DFT results

crystal & space group & case & functional & remark & result \\
\hline
asymmetric 61.9° grain boundary (1 -5 5)/(-7 -1 1) (Σ17) in fluorite NiSi2 & - & - & r2SCAN & - & radius of the largest interstitial hole, to the nearest nucleus 2.32 Å \\
wurtzite zinc oxide & - & Au replacing Zn, charge state -1, off-center Au, phonon-carrier scattering neglected, directionally averaged & r2SCAN + T-matrix and Boltzmann transport & this method missed its lab check on dopants that give free carriers; the defect's scattering is probably a little low & lattice thermal conductivity at 300 K (1e17 defects/cm³) 47.9 W/(m K); lattice thermal conductivity at 300 K (1e18 defects/cm³) 46.8 W/(m K); lattice thermal conductivity at 300 K (1e19 defects/cm³) 39.9 W/(m K); lattice thermal conductivity at 300 K (1e20 defects/cm³) 23.3 W/(m K); lattice thermal conductivity at 300 K (1e21 defects/cm³) 8.00 W/(m K) \\
(0001) surface of α-quartz (SiO$_{2}$) with 9.7 geminal silanol groups per nm² & - & O atom (bonded to O and Si of the surface) of adsorbed atomic O, θ = 0.70 nm⁻² & r2SCAN ΔSCF on r2SCAN+rVV10 geometries & its lab check passed, but had no case like this; at best metastable, as a reacted form is lower; a bond of the surface opens & initial-state part of the O 1s shift (relative to the substrate's own line) 1.31 eV \\
an isolated pair of neutral Sc and Tc atoms & - & lowest electronic state found, relative to the separate atoms & scalar-relativistic r2SCAN & not checked against measurements & interaction energy (0.25 Å apart) 9419.5 eV; interaction energy (0.3 Å apart) 6270.7 eV; interaction energy (0.35 Å apart) 4245.1 eV; interaction energy (0.4 Å apart) 2944.4 eV; interaction energy (0.45 Å apart) 2114.8 eV; interaction energy (0.5 Å apart) 1556.4 eV \\
dinickel silicide & Pnma, no. 62 & interstitial H diffusion & r2SCAN+rVV10 on rescaled r2SCAN geometries & not checked against measurements; reaching this path from the most stable site may cost more & migration barrier for diffusion along [010] (without zero-point energy) 0.45 eV; migration barrier for diffusion along [010] (with zero-point energy from r2SCAN) 0.47 eV \\
the reaction CHCHCHCHCHO* + O* → CHCCHCHCHO* + OH* on Mo(110) & - & - & rev-vdW-DF2 & this method missed its lab check & activation barrier from the separately adsorbed reactants 1.65 eV \\
the gas-phase dissociative ionization e⁻ + SiH2(OtBu) → SiH2 + OtBu⁺ (rearranged) + 2 e⁻ & - & - & CCSD(T)//ωB97X-D3(BJ) & not checked against measurements & thermochemical threshold energy at 0 K 9.72 eV \\
c-indium oxide & - & pair made of Al replacing In and C replacing O, charge +4, C1 symmetry, atom: the defect's Al, with 3 O, 1 C and 2 In as neighbours & r2SCAN & further local modes may be missing & on-site force constant (stiffest axis, with all other atoms held) 31.9 eV/Å²; on-site force constant (middle axis, with all other atoms held) 30.3 eV/Å²; on-site force constant (softest axis, with all other atoms held) 20.6 eV/Å² \\